According to r2SCAN+SOC, AgAuCl5Li3 [Imm2] (remark: doubtful: it includes the strain energy of another functional's geometry) has an enthalpy of formation of -1.32 eV atom⁻¹.
According to DFT (r2SCAN), cesium germanium bromide [Pm-3m] (in the CsSnBr3 lattice) has a hole effective mass (harmonic mean over directions) of 0.146 m₀.
At the MACE-MPA-0 (machine-learned potential) level, ordered Mg0.8Cd0.2Se [R3m] shows an average volume per atom of 27.7 Å³/atom.
At the DFT (PBE) level, B3CFe16Y4 [P-6m2] shows a magnetization M of 1.25 Bohr magnetons per atom.